Calculated properties

SnPbPd<sub>2</sub>Rb<sub>2</sub> (Pm, No. 6)
functional: PBEsol
formation energy: -0.30 eV per atom

AuCu<sub>4</sub>Ti (F-43m, No. 216)
functional: r²SCAN
formation energy: -0.15 eV per atom

Tl<sub>5</sub>TmLi<sub>2</sub> (P4/mmm, No. 123)
functional: r²SCAN
formation energy: -0.21 eV per atom

Th<sub>2</sub>Se<sub>5</sub> (Pbcn, No. 60)
functional: r²SCAN
formation energy: -1.78 eV per atom

Sn<sub>2</sub>In<sub>5</sub>Ca (P4/mmm, No. 123)
functional: r²SCAN
formation energy: -0.16 eV per atom

Ca4Ni5N5 (P4/m)
functional: r²SCAN+rVV10
formation energy: -0.49 eV per atom

CuNaCsI<sub>3</sub> (Cmcm, No. 63)
functional: r²SCAN+rVV10
formation energy: -1.14 eV per atom

InBO2 (R-3c)
functional: r²SCAN
formation energy: -1.83 eV per atom